Within DFT-PBEsol, LiC6 (No. 191) (-3% isotropic strain within the (0001) plane) is found to have a lowest optical phonon at the zone centre (negative if imaginary) of 235.8 cm⁻¹. HfSi (hafnium monosilicide) (No. 65) was studied in PET-OMat-S (machine-learned potential) (remark: doubtful: it relaxed to a cell whose proportions differ from the given one's by over 8%), where its lowest optical phonon at the zone centre (negative if imaginary) equals 131.7 cm⁻¹. Within DFT-PBEsol, chalcopyrite MgSiN2 (I-42d) (-2.4% biaxial strain in the (001) plane) is found to have a lowest optical phonon at the zone centre (negative if imaginary) of 307.5 cm⁻¹. CoCu2Al (No. 99) was studied in PET-OMat-S (machine-learned potential), where its lowest optical phonon at the zone centre (negative if imaginary) equals 175.9 cm⁻¹. Within DFT (LDA), MgSnN2 (magnesium tin nitride) (No. 160) is found to have a lowest optical phonon at the zone centre (negative if imaginary) of 120.3 cm⁻¹. Within PBE+rVV10L, clausthalite (lead selenide) (+1% isotropic strain within the (001) plane) is found to have a lowest optical phonon at the zone centre (negative if imaginary) of 30.81 cm⁻¹. ordered Mg2Ge0.5Si0.5O4 (No. 156) was studied in PET-OMat-S (machine-learned potential), where its lowest optical phonon at the zone centre (negative if imaginary) equals 130.8 cm⁻¹. ZrSiC2 (No. 156) (+2% isotropic strain within the (0001) plane) was studied in MACE-MPA-0 (machine-learned potential), where its lowest optical phonon at the zone centre (negative if imaginary) equals 46.03 cm⁻¹. LaInPb (No. 109) was studied in SevenNet-0 (machine-learned potential), where its lowest optical phonon at the zone centre (negative if imaginary) equals -42.55 cm⁻¹. HfVSi2 (No. 47) was studied in DFT-PBE, where its lowest optical phonon at the zone centre (negative if imaginary) equals -84.96 cm⁻¹. Ti2MoPt (No. 225) was studied in DFT-PBE, where its lowest optical phonon at the zone centre (negative if imaginary) equals 176.0 cm⁻¹. Within MACE-MPA-0 (machine-learned potential), Ga5N2P2As (No. 119) is found to have a lowest optical phonon at the zone centre (negative if imaginary) of 54.91 cm⁻¹. HfWO5 (No. 6) was studied in MACE-MPA-0 (machine-learned potential), where its lowest optical phonon at the zone centre (negative if imaginary) equals -99.37 cm⁻¹. Within GFN1-xTB (tight binding), Ge3Si7 (R3m) is found to have a lowest optical phonon at the zone centre (negative if imaginary) of 48.29 cm⁻¹. Within PW91, zincblende hafnium carbide (No. 216) (+2.4% strain applied along the [111] axis) is found to have a lowest optical phonon at the zone centre (negative if imaginary) of 532.8 cm⁻¹. GaAlNP (No. 156) was studied in DFT-PBE, where its lowest optical phonon at the zone centre (negative if imaginary) equals 119.3 cm⁻¹.